Calculated properties

Task: estimate the vdW-DF-cx result for cubic silicon pyrophosphate (space group Pa-3).
Answer: E_f -2.3 eV atom⁻¹